RhPt3Pd3 (space group R-3) was studied in vdW-DF3-opt2, where its density of states within about 0.4 eV of the Fermi level equals 1.628 states/eV per atom.
Within HSE06, Ir substituting for Pt in PtPd3P (space group C2/m) (1 in 6) is found to have a substitution energy of 0.77 eV.
Within PBEsol, the (100) surface of Au2Zn2Al (space group Cmc21) (8.7 Å film) (remark: doubtful) is found to have a density of states within about 0.2 eV of the Fermi level of 0.270 states/eV per atom.
Ta7Ir6 (space group R-3m) was studied in PBEsol, where its volume equals 16.2 Å³/atom.